Calculated properties

According to r²SCAN, Mn2ZrW2I14 in P1 has a ρ_calc of 5.37 g cm⁻³, an energy relative to the most stable decomposition products of 73 meV/atom and a cohesive energy of the solid of 2.96 eV per atom.

According to r²SCAN, NaYF4 in I41/amd has a ρ_calc of 3.99 g cm⁻³, an energy relative to the most stable decomposition products of 18 meV/atom and a cohesive energy of the solid of 5.44 eV per atom. In the lab, NaYF4 (β, fluorite structure, Fm-3m) shows a density of 3.87 g/cm³ (298 K).

According to r2SCAN+U+rVV10, FeAu3Cl6 in P-31m has a ρ_calc of 6.54 g cm⁻³ and an energy relative to the most stable decomposition products of 133 meV/atom.

At the r2SCAN+U level, Sr2VMoO6 in Fmm2 shows a ρ_calc of 5.67 g cm⁻³ and an energy relative to the most stable decomposition products of 17 meV/atom.

According to r²SCAN, ReNCl2F3 in P-1 has a ρ_calc of 3.71 g cm⁻³, an energy relative to the most stable decomposition products of 49 meV/atom and a cohesive energy of the solid of 3.94 eV per atom.

According to r²SCAN, KHgAs in P63/mmc has a ρ_calc of 5.83 g cm⁻³, an energy relative to the most stable decomposition products of -43 meV/atom, a cohesive energy of the solid of 1.85 eV per atom and a Fermi-level density of states of 0.03 per eV per atom.

At the r²SCAN level, Ni2BeAl in Fm-3m shows a ρ_calc of 6.15 g cm⁻³, an energy relative to the most stable decomposition products of 61 meV/atom, a cohesive energy of the solid of 4.68 eV per atom and a Fermi-level density of states of 0.51 per eV per atom.

At the r2SCAN+rVV10 level, K2PdC2 in Fddd shows a ρ_calc of 2.95 g cm⁻³, an energy relative to the most stable decomposition products of 41 meV/atom and a cohesive energy of the solid of 4.34 eV per atom.

At the r²SCAN level, La2MnCrO6 in P-1 shows a ρ_calc of 6.68 g cm⁻³, an energy relative to the most stable decomposition products of 22 meV/atom and a cohesive energy of the solid of 6.24 eV per atom.

According to r2SCAN+U, Mn2V3O8 in C2/m has a ρ_calc of 4.53 g cm⁻³.

At the r²SCAN level, EuLu2O4 in Pnma shows a ρ_calc of 9.76 g cm⁻³, an energy relative to the most stable decomposition products of -1 meV/atom and a cohesive energy of the solid of 6.80 eV per atom.

According to r²SCAN, Na2LiIrH6 in Fm-3m has a ρ_calc of 4.43 g cm⁻³ and a cohesive energy of the solid of 2.97 eV per atom.

According to HSE06, CuSe in C2/c has a ρ_calc of 5.08 g cm⁻³. Experimentally, CuSe (klockmannite (α), P63/mmc) has a density of 5.99 g/cm³.

At the PBE level, Ti4B2O3 in P-3m1 shows a ρ_calc of 5.08 g cm⁻³, an energy relative to the most stable decomposition products of 139 meV/atom, a cohesive energy of the solid of 6.67 eV per atom and a Fermi-level density of states of 0.43 per eV per atom.

According to r²SCAN, LiRuO2 in Fd-3m (no spin) has a ρ_calc of 6.43 g cm⁻³, a cohesive energy of the solid of 4.75 eV per atom and a Fermi-level density of states of 1.106 per eV per atom.

At the r2SCAN+rVV10 level, ReCl4 in Fdd2 shows a ρ_calc of 4.80 g cm⁻³, an energy relative to the most stable decomposition products of 44 meV/atom and a cohesive energy of the solid of 3.50 eV per atom.

According to r²SCAN, CsAuSb in P63/mmc has a ρ_calc of 6.73 g cm⁻³, a cohesive energy of the solid of 2.67 eV per atom and a Fermi-level density of states of 0.64 per eV per atom.

According to r²SCAN, Ba2SrWO6 in Fm-3m has a ρ_calc of 6.68 g cm⁻³, an energy relative to the most stable decomposition products of 23 meV/atom and a cohesive energy of the solid of 6.06 eV per atom.

According to r²SCAN, GdBe2GeSi in I4mm has a ρ_calc of 5.95 g cm⁻³, an energy relative to the most stable decomposition products of 97 meV/atom, a cohesive energy of the solid of 4.37 eV per atom and a Fermi-level density of states of 0.28 per eV per atom.

According to r²SCAN, Sr2FeWO6 in P21/c has a ρ_calc of 6.86 g cm⁻³, a cohesive energy of the solid of 6.00 eV per atom and a Fermi-level density of states of 0.19 per eV per atom.

According to r²SCAN, Li3AlP2 in Ibam has a ρ_calc of 1.86 g cm⁻³, an energy relative to the most stable decomposition products of 70 meV/atom and a cohesive energy of the solid of 3.31 eV per atom. When Li3AlP2 (orthorhombic) is measured, the density is 1.9 g/cm³.

At the r2SCAN+rVV10 level, Fr2CsYBr6 in I4/m shows a ρ_calc of 4.38 g cm⁻³.

According to PBE, Ta2Ir2B5 in P-6m2 (no spin) has a ρ_calc of 13.72 g cm⁻³, a cohesive energy of the solid of 7.35 eV per atom and a Fermi-level density of states of 0.31 per eV per atom.

According to r2SCAN+rVV10, PbThF6 in Cmme has a ρ_calc of 7.07 g cm⁻³, an energy relative to the most stable decomposition products of 34 meV/atom and a cohesive energy of the solid of 5.61 eV per atom.

According to r2SCAN+U+rVV10, RbMnO2 in Pmmn has a ρ_calc of 5.03 g cm⁻³.

According to r²SCAN, Ti3Fe8Al in P3m1 has a ρ_calc of 6.53 g cm⁻³, an energy relative to the most stable decomposition products of 21 meV/atom, a cohesive energy of the solid of 4.78 eV per atom and a Fermi-level density of states of 0.54 per eV per atom.

At the r²SCAN level, CsCoP in P4/nmm shows a ρ_calc of 4.10 g cm⁻³, a cohesive energy of the solid of 3.41 eV per atom and a Fermi-level density of states of 0.447 per eV per atom.

At the r²SCAN level, Pb2WO5 in C2/m shows a ρ_calc of 7.98 g cm⁻³, an energy relative to the most stable decomposition products of 3 meV/atom and a cohesive energy of the solid of 5.35 eV per atom.

According to r2SCAN+U, AgVF7 in Cmcm has a ρ_calc of 3.73 g cm⁻³.

According to r²SCAN, wolframite-type ScTaO4 has a ρ_calc of 6.89 g cm⁻³ and an energy relative to the most stable decomposition products of -72 meV/atom.

According to PBEsol, NiNbS2 in P63mc has a ρ_calc of 5.89 g cm⁻³ and a Fermi-level density of states of 0.68 per eV per atom.

According to r²SCAN, Mg3Mo2B6 in Cmmm has a ρ_calc of 4.78 g cm⁻³, a cohesive energy of the solid of 5.04 eV per atom and a Fermi-level density of states of 0.36 per eV per atom.